Calculated properties

1. a-Ga-Zn-O (cation ratio Ga:Zn = 1:1), O atom (bonded to 2 Ga and 2 Zn; 3.02 Å from the defect) at an O vacancy holding two H (charge 0; as two H on metals; the missing O was bonded to 2 Ga and 1 Zn; nearest metals Ga at 1.8 Å, Ga at 1.9 Å, Zn at 2.4 Å, Zn at 2.6 Å and Ga at 3.4 Å): LAK on r2SCAN geometries (remark: such values missed their lab check; a learned potential made the glass; includes a lasting rearrangement of the glass) quadrupole coupling C_Q of ¹⁷O -1.74 MHz
2. a-In-Zn-O (cation ratio In:Zn = 5:1), O atom (bonded to 3 In; 3.53 Å from the defect) at interstitial H (charge +1; as a hydroxyl; nearest metals Zn at 2.5 Å, In at 2.6 Å, In at 2.7 Å, In at 2.9 Å and In at 3.1 Å): LAK on r2SCAN geometries (remark: such values missed their lab check; a learned potential made the glass) quadrupole coupling C_Q of ¹⁷O 2.92 MHz
3. a-In-Ga-O (cation ratio In:Ga = 1:5), O atom (bonded to 2 In and 1 Ga; 3.15 Å from the defect) at an O vacancy (charge 0; the missing O was bonded to 3 Ga; nearest metals Ga at 1.5 Å, Ga at 1.8 Å, Ga at 2.4 Å, Ga at 2.9 Å and In at 3.6 Å): DFT (r2SCAN) (remark: such values missed their lab check; a learned potential made the glass) quadrupole coupling C_Q of ¹⁷O 4.52 MHz, field-gradient asymmetry η 0.65
4. non-crystalline In–Ga–Zn oxide with [In]:[Ga]:[Zn] = 2:1:2, O atom (bonded to 1 In, 1 Ga and 1 Zn; 3.84 Å from the defect) at an O vacancy with one H 2.2 Å away (charge -1; as H on metal; the missing O was bonded to 1 In and 3 Zn; the metals nearest to the vacant site are Zn at 1.5 Å, In at 1.9 Å, Zn at 2.4 Å, Zn at 2.5 Å and Zn at 3.7 Å): LAK on r2SCAN geometries (remark: such values missed their lab check; a learned potential made the glass; metals trap two of the electrons, and in HSE06 such forms are almost never as stable as charge +1) quadrupole coupling C_Q of ¹⁷O 4.08 MHz
5. amorphous In-Ga-Zn oxide (In:Ga:Zn = 3:2:1), O atom (bonded to 2 In, 1 Ga and 1 Zn; 3.57 Å from the defect) at interstitial H (charge +1; as a hydroxyl; nearest metals Ga at 2.4 Å, Zn at 2.7 Å, In at 2.7 Å, Ga at 2.8 Å and In at 3.2 Å): DFT (r2SCAN) (remark: such values missed their lab check; a learned potential made the glass) quadrupole coupling C_Q of ¹⁷O -2.69 MHz, field-gradient asymmetry η 0.14
6. amorphous In-Zn oxide (In:Zn = 1:3), O atom (bonded to 1 In and 3 Zn; 2.88 Å from the defect) at an O vacancy holding one H (charge +1; as H on metal; the missing O was bonded to 1 In and 3 Zn; nearest metals Zn at 1.8 Å, In at 2.1 Å, Zn at 2.5 Å, Zn at 2.6 Å and Zn at 2.9 Å): DFT (r2SCAN) (remark: such values missed their lab check; a learned potential made the glass) quadrupole coupling C_Q of ¹⁷O 2.52 MHz, field-gradient asymmetry η 0.60
7. a-In-Zn-O (cation ratio In:Zn = 1:1), O atom (bonded to 4 In; 3.90 Å from the defect) at an O vacancy holding two H (charge +2; as one H on metal and a hydroxyl; the missing O was bonded to 3 In and 1 Zn; nearest metals Zn at 1.8 Å, In at 2.2 Å, In at 2.3 Å, In at 2.8 Å and In at 3.0 Å): HSE06 on r2SCAN geometries (remark: such values missed their lab check; a learned potential made the glass; the sign means little, as η is near 1) quadrupole coupling C_Q of ¹⁷O 1.80 MHz
8. a-In-Ga-O (cation ratio In:Ga = 2:1), O atom (bonded to 2 In and 1 Ga; 2.52 Å from the defect) at interstitial H (charge +1; as a hydroxyl; nearest metals Ga at 2.6 Å, In at 2.7 Å, In at 2.8 Å, In at 2.8 Å and Ga at 3.1 Å): LAK on r2SCAN geometries (remark: such values missed their lab check; a learned potential made the glass) quadrupole coupling C_Q of ¹⁷O 4.66 MHz
9. amorphous In-Ga-Zn oxide (In:Ga:Zn = 4:2:3), O atom (bonded to 2 In and 1 Zn; 3.48 Å from the defect) at an O vacancy (charge +2; the missing O was bonded to 2 In, 1 Ga and 1 Zn; nearest metals In at 2.1 Å, Zn at 2.3 Å, Ga at 2.5 Å, In at 2.7 Å and In at 3.4 Å): DFT (r2SCAN) (remark: such values missed their lab check; a learned potential made the glass) quadrupole coupling C_Q of ¹⁷O 4.87 MHz, field-gradient asymmetry η 0.26
10. non-crystalline In–Ga–Zn oxide with [In]:[Ga]:[Zn] = 1:1:4, O atom (bonded to 4 Zn at 1.90 to 2.09 Å), defect-free quenched configuration #5: LAK on r2SCAN geometries (remark: such values missed their lab check; a learned potential made the glass) quadrupole coupling C_Q of ¹⁷O -2.13 MHz
11. non-crystalline In–Ga–Zn oxide with [In]:[Ga]:[Zn] = 3:1:1, O atom (bonded to 2 In, 1 Ga and 1 Zn; 3.25 Å from the defect) at an O vacancy holding one H (charge +1; as H on metal; the missing O was bonded to 2 In and 2 Zn; nearest metals Zn at 1.7 Å, Zn at 1.8 Å, In at 2.5 Å, In at 2.7 Å and Zn at 3.6 Å): DFT (r2SCAN) (remark: such values missed their lab check; a learned potential made the glass) quadrupole coupling C_Q of ¹⁷O 2.69 MHz, field-gradient asymmetry η 0.84
12. non-crystalline In–Ga–Zn oxide with [In]:[Ga]:[Zn] = 2:1:3, O atom (bonded to 2 Ga and 2 Zn; 2.02 Å from the defect) at an O vacancy (charge +2; the missing O was bonded to 2 Ga and 2 Zn; nearest metals Ga at 1.9 Å, Zn at 2.4 Å, Ga at 2.4 Å, Zn at 2.5 Å and Zn at 3.6 Å): DFT (r2SCAN) (remark: such values missed their lab check; a learned potential made the glass; includes a lasting rearrangement of the glass) quadrupole coupling C_Q of ¹⁷O -3.20 MHz, field-gradient asymmetry η 0.79